| crystal | space group | case | functional | remark | result |
|---|---|---|---|---|---|
| La3Co2Ge4 | C2/m | (010) surface, 8.3 Å thick film | DFT-HSE06 | - | N(E) within ~0.2 eV of E_F 0.456 states/eV per atom |
| CaZn3Al | I4mm | - | r²SCAN+D3(BJ) | - | N(E) within ~0.2 eV of E_F 0.383 states/eV per atom |
| ordered NiGa0.8Al0.2 | P4/mmm | (110) surface, 8.2 Å thick film | DFT-r2SCAN | doubtful | N(E) within ~0.2 eV of E_F 0.565 states/eV per atom |
| Ni6ZnGa8 | R-3 | (0001) surface, 9.7 Å thick film | DFT-HSE06 | - | N(E) within ~0.2 eV of E_F 0.240 states/eV per atom |
| V2NbTa2C5 | I4/mmm | (110) surface, 8.7 Å thick film | DFT-r2SCAN | - | N(E) within ~0.2 eV of E_F 0.496 states/eV per atom |
| Y3ScAg2 | P4/mmm | (101) surface, 10.2 Å film | DFT (LDA) | - | N(E) within ~0.2 eV of E_F 1.231 states/eV per atom |
| BaSi2 | C2/m | (010) surface, 10.4 Å film | DFT-PBEsol | - | N(E) within ~0.2 eV of E_F 0.352 states/eV per atom |
| BaCd2 | Imma | (110) surface, 6.6 Å thick film | r²SCAN+rVV10+SOC | - | N(E) within ~0.2 eV of E_F 0.825 states/eV per atom |
| Hf2RuRh | P4/mmm | - | DFT-PBEsol | - | N(E) within ~0.2 eV of E_F 0.695 states/eV per atom; average Fermi velocity 4.161 10⁵ m/s; Voigt–Reuss–Hill shear modulus 63.22 GPa; Young's modulus E in the Hill approximation 171.9 GPa; stiffness matrix element C11 282.9 GPa; stiffness matrix element C12 157.1 GPa |
| Cu2SbTe3 | Cc | (010) surface, 14.7 Å thick film | DFT-PBEsol | - | N(E) within ~0.2 eV of E_F 0.486 states/eV per atom |
| ordered WSe0.5Te1.5 | Pm | nanosheet, 4 layers thick | rVV10 | - | N(E) within ~0.2 eV of E_F 0.222 states/eV per atom |
| Y3Pt2PdIn2Sn | Amm2 | (010) surface, 6.6 Å thick film | DFT-PBEsol | doubtful | N(E) within ~0.2 eV of E_F 0.940 states/eV per atom |
| BaSr2Mg2In2 | R-3m | - | r²SCAN-L | - | N(E) within ~0.2 eV of E_F 0.490 states/eV per atom |
| Ta3VW4 | P4/mmm | (110) surface, 6.7 Å thick film | DFT-PBEsol | doubtful | N(E) within ~0.2 eV of E_F 0.905 states/eV per atom |
| TbPdIn | P-62m | - | HISS | - | N(E) within ~0.2 eV of E_F 0.423 states/eV per atom; spin polarization ratio near the Fermi energy 2.47 %; largest local spin magnetic moment μ_spin 6.120 Bohr magnetons |
| Ca2AuGe2 | C2/m | (010) surface, 6.6 Å film | DFT-r2SCAN | - | N(E) within ~0.2 eV of E_F 0.544 states/eV per atom |
| V5Ir | Cmmm | (100) surface, 8.5 Å thick film | DFT-PBEsol | - | N(E) within ~0.2 eV of E_F 0.974 states/eV per atom |
| Ti2WNi | P4/mmm | - | DFT (LDA) | - | N(E) within ~0.2 eV of E_F 0.955 states/eV per atom; average Fermi velocity 3.083 10⁵ m/s |
| cupric oxide (CuO) | I4/m | - | DFT-r2SCAN | - | N(E) within ~0.2 eV of E_F 0.551 states/eV per atom |
| Ni3Cu2Ga | Cmmm | (100) surface, 5.5 Å thick film | DFT-r2SCAN | doubtful | N(E) within ~0.2 eV of E_F 0.883 states/eV per atom |
| Sc3Ru2PdIn3 | P-62m | (10-10) surface, 13.2 Å film | r²SCAN+SOC | - | N(E) within ~0.2 eV of E_F 0.743 states/eV per atom |
| Pd4Cu3Sn2 | C2/m | (100) surface, 8.0 Å thick film | mTASK | doubtful | N(E) within ~0.2 eV of E_F 0.338 states/eV per atom |
| Rh2NiGe | Fm-3m | (110) surface, 8.3 Å film | DFT-PBEsol | - | N(E) within ~0.2 eV of E_F 1.177 states/eV per atom; spin polarization ratio near the Fermi energy -42.56 %; largest local spin magnetic moment μ_spin 0.674 Bohr magnetons |
| TaNbCN | P3m1 | (11-20) surface, 6.0 Å thick film | rev-vdW-DF2 | - | N(E) within ~0.2 eV of E_F 0.634 states/eV per atom |
| Sc2ZrPd3 | P4/mmm | - | optB88-vdW | - | N(E) within ~0.2 eV of E_F 0.881 states/eV per atom |
| ordered IrIn0.2Ga0.8 | P4/mmm | - | vdW-DF2 | - | N(E) within ~0.2 eV of E_F 0.284 states/eV per atom |
| Ti2Ir3Sn2 | R3m | (11-20) surface, 11.0 Å thick film | DFT-PBEsol | - | N(E) within ~0.2 eV of E_F 0.408 states/eV per atom |
| Y4AgZn | P4/mmm | (101) surface, 10.2 Å film | HISS | - | N(E) within ~0.2 eV of E_F 0.927 states/eV per atom |
| La2Zn2In | P4/mbm | (100) surface, 7.2 Å thick film | N12 | - | N(E) within ~0.2 eV of E_F 1.182 states/eV per atom |
| Sc3Au2Cu | P4/mmm | (110) surface, 4.7 Å thick film | DFT-HSE06 | - | N(E) within ~0.2 eV of E_F 0.593 states/eV per atom |
| RhNi3 | Pm-3m | - | MS-B86bl | - | N(E) within ~0.2 eV of E_F 1.273 states/eV per atom; average Fermi velocity 2.946 10⁵ m/s; spin polarization ratio near the Fermi energy -50.61 %; largest local spin magnetic moment μ_spin 0.855 Bohr magnetons |
| Ba3Pd2Ge4 | C2/m | (110) surface, 15.9 Å thick film | DFT-r2SCAN | - | N(E) within ~0.2 eV of E_F 0.554 states/eV per atom |